Simulation summary

Compound & Space group & Case & Functional & Remark & net spin moment [Bohr magnetons per atom] \\
\hline
CrPt5P & P4/mmm & spins ferromagnetic & r2SCAN & - & 0.49 \\
tetragonal Mn$_{2}$FeCoC$_{4}$ & I$\bar{4}$ & ε = -3.6% along [001], all other strain components zero & PBEsol & - & 0.13 \\
tetragonal Fe$_{7}$Ge & I4/mmm & - & MS0 & - & 2.26 \\
orthorhombic VFeIrNi & Pmmm & - & optB86b-vdW & doubtful & 0.39 \\
FeCoNi2 & I4/mmm & +2.4% biaxial strain in the (001) plane & WC & - & 1.45 \\
rhombohedral AuMnO$_{2}$ & R$\bar{3}$m & - & mBEEF & - & 1.00 \\
hexagonal TiCoGe & P$\bar{6}$2m & - & PBEsol & - & 0.05 \\
monoclinic Sc$_{4}$Mn$_{2}$Fe$_{2}$Si$_{3}$Ge & Pm & +3% equibiaxial strain in (010), other strain components zero & r2SCAN & - & 1.02 \\